DFT results

IrSb2 (space group P21/c), Se on Sb's site, site 4e at 0.16 0.64 0.32, in the growth that favours it most by r2SCAN with HSE06 band edges (remark: further charges may be stable) → formation energy with Fermi level in mid gap 0.54 eV
PrCuSn2 (space group Cmcm), (001) surface, ending in PrCuSn2 over PrCuSn2 by r2SCAN → surface energy 0.7 J/m²
Pd0.067B0.933N (space group P6_3/mmc), randomly mixed alloy by r2SCAN+rVV10 (remark: The cell didn't keep the structure that is given, since its atoms moved up to 1.4 Å from their sites and it was strained by 8%, so its values are those of a distorted form) → mixing energy 96.7 meV/atom, interaction parameter 3.108 eV per shared site, net spin moment 0.03 μB/atom, density 2.74 g/cm³, volume above Vegard's law 4.0 %
ordered Cd0.5Zn0.5Se (space group Cm), fluorine on the selenium site (F_Se), 2a position (0.44, 0, 0.79), optimal growth conditions for forming this defect by r2SCAN+rVV10 with HSE06 band edges → formation energy with Fermi level at valence band top (charge +1) 0.00 eV, formation energy with Fermi level at valence band top (charge 0) 1.62 eV, formation energy with Fermi level at valence band top (charge -1) 3.01 eV
(21-30)-oriented Zr6FeTe2 surface (space group P-62m), top layer Zr, then Zr, Zr, Te, Fe, Zr, half a plane of Zr and Zr and, on the other side, top layer half a plane of Zr, then Zr, Te, 2 Zr and Fe by r2SCAN → mean surface energy 1.33 J/m², mean tensile surface stress averaged over directions 0.4 N/m
YSc5N6 (space group C2/m), chromium on the scandium site (Cr_Sc), 4h site at (0, 0.17, 0.5), under the most favorable growth conditions for the defect by r2SCAN with HSE06 band edges → formation energy with Fermi level in mid gap 0.35 eV
α-quartz SiO2, silicon vacancy adjacent to hafnium on the silicon site (V_Si–Hf_Si) by PBE0 (remark: the host may rearrange around Hf_Si–v_Si(-1); Hf_Si–v_Si can rearrange into a lower defect) → transition level above valence band (0/-1) 2.84 eV
AgZnGaTe3 (space group Cm), Zn vacancy by r2SCAN+rVV10 with HSE06 band edges (remark: further charges may be stable) → transition level above valence band (-1/-2) 0.30 eV, transition level below conduction band (-1/-2) 0.68 eV